Simulation summary

Within HSE06 on r2SCAN geometries, an O atom (bonded to 1 In and 2 Ga; 2.62 Å from the defect) at an O vacancy holding two H (charge 0; as two H on metals; the missing O was bonded to 2 In, 1 Ga and 1 Zn; nearest metals In at 2.1 Å, Zn at 2.2 Å, Ga at 2.3 Å, In at 2.6 Å and Zn at 3.0 Å) in InGaZnO4 (amorphous) (remark: such values missed their lab check; a learned potential made the glass) is found to have a ¹⁷O quadrupolar coupling constant C_Q of 6.62 MHz.